1. SiO2 with the STF topology at 309 K and 1 bar, N2 containing 10% SF6, depressurized to 0.02 bar: PBE-D4 desorption percentage 0.407 %